DFT results

Crystal, Symmetry, Functional, Result
Ta2Zr3Ge3, "P6_3/mcm, No. 193", r²SCAN, NN Ta–Ta separation 2.72 angstrom; shortest Zr–Ge distance 2.73 angstrom
PdRbCs2O2, "Pnnm, No. 58", r2SCAN+rVV10, shortest Pd–O distance 1.95 angstrom; shortest Cs–O distance 2.87 angstrom; shortest Rb–O distance 2.97 angstrom